Computed values

At the HSE level, rhenium at the lead position (Re_Pb) in PbO2 (Pnma, No. 62) (1 in 8) (remark: doubtful: it includes the strain energy of another functional's geometry) shows an energy of substitution of -4.10 eV.
At the DFT-LDA level, Sb substituting for S (site 4 of 4) in Hg2ZnS2Se (Cm) (1 in 12) (remark: doubtful: it includes the strain energy of another functional's geometry) shows an energy of substitution of 2.17 eV.
At the PET-OMat-S (machine-learned potential) level, boron at the carbon position (B_C) (4-fold site) in Al6C3N2 (R-3m, No. 166) (1 in 12) shows an energy of substitution of 2.15 eV.
According to HSE, titanium at the tantalum position (Ti_Ta) in TaAs (I41md, No. 109) (1 in 18) (remark: doubtful) has an energy of substitution of -0.68 eV.